YHBrI (space group P63mc) (pressure: 2 GPa) was studied in MACE-MPA-0+D3(BJ) (machine-learned potential) (remark: without LO-TO splitting), where its highest-frequency Γ mode without LO–TO splitting equals 1021 cm⁻¹.